Calculated properties

| Crystal | Case | Theory | Remark | Core-level C 1s binding energy (from the vacuum level of the adsorbate-free surface, calibrated to one measured line) [eV] |
|---|---|---|---|---|
| α-cristobalite SiO2(101) with 4.9 single silanols per nm² | C atom (in C6H19HfN4; bonded to 3 H and C; one of 2 alike) of the adsorbed product of the step O-Hf(NEtMe)3* + N2H4 → O-Hf(NEtMe)2(NHNH2)* + HNEtMe (earlier: Hf(NEtMe)4 binds at O-H and loses NEtMe as HNEtMe), coverage 0.61 per nm² | HSE06 ΔSCF on r2SCAN+rVV10 geometries | its lab check passed, but had no case like this; the product may have lower forms | 289.96 |